MAX-phase CGaTi$_{2}$, +2.4% uniaxial strain along [0001] / r2SCAN meta-GGA / density of states N(E) averaged over approximately E$_{F}$ ± 0.2 eV 0.322 states/eV per atom / energy relative to the unstrained structure 6.110 meV per atom / uniaxial tensile stress (negative in compression) 6.080 GPa
hexagonal Ru$_{2}$YZn$_{3}$ (P6/mmm, no. 191) / DFT (PBEsol) / density of states N(E) averaged over approximately E$_{F}$ ± 0.2 eV 0.714 states/eV per atom / G$_{VRH}$ 50.74 GPa / modulus of elasticity (Hill average) 135.9 GPa / C$_{11}$ 184.1 GPa / C$_{12}$ 115.8 GPa / C$_{13}$ 100.4 GPa